DFT results

| Crystal | Space group | Case | Theory | Result | lab value |
|---|---|---|---|---|---|
| YCuSe₂ | P2/m | - | r2SCAN | cell length a 6.449 Å; b lattice parameter 4.071 Å; lattice constant c 7.048 Å; volumetric mass density 5.573 g cm⁻³; ⟨d_NN⟩ 2.556 Å; ∠(a, c) of the conventional cell 91.14 deg | YCuSe2 (trigonal, P-3): density 5.57 g/cm³ (X-ray) |
| MgNiSn₂ | Cmmm | Pd_Ni defect, 1-in-9 replacement | r2SCAN | cell length a 4.609 Å; b lattice parameter 11.96 Å; lattice constant c 3.096 Å; mean distance between the dopant and its 10 nearest neighbours 2.798 Å; relative change in volume per atom 0.833 % | - |
| Ca₅Ag₄Zn | P4/mmm | - | r2SCAN | cell length a 3.696 Å; lattice constant c 18.22 Å; volumetric mass density 4.652 g cm⁻³; ⟨d_NN⟩ 3.181 Å; separation of the closest pair of atoms 3.177 Å | - |
| La₂Ir₃AgSb₄ | C222 | As_Sb defect (site 3 of 3), 1-in-12 replacement | r2SCAN | cell length a 6.560 Å; b lattice parameter 6.554 Å; lattice constant c 10.38 Å; mean distance between the dopant and its 5 nearest neighbours 2.533 Å; relative change in volume per atom -1.100 % | - |
| CuPbF₆ | P-1 | Al_Cu defect, 1-in-4 replacement | r2SCAN | cell length a 5.116 Å; b lattice parameter 5.141 Å; lattice constant c 5.551 Å; mean distance between the dopant and its 6 nearest neighbours 1.818 Å; relative change in volume per atom 0.234 % | - |
| BaS3 | Aea2 | - | HSE06 | cell length a 7.093 Å; b lattice parameter 8.561 Å; lattice constant c 7.615 Å | - |
| ZrZnInAl | Pmmm | Mg_In defect, 1-in-8 replacement | r2SCAN | cell length a 4.127 Å; b lattice parameter 4.165 Å; lattice constant c 4.258 Å; mean distance between the dopant and its 12 nearest neighbours 2.928 Å; relative change in volume per atom -0.212 % | - |
| In₂NP | Cm | - | r2SCAN | cell length a 14.27 Å; b lattice parameter 3.851 Å; lattice constant c 9.168 Å | - |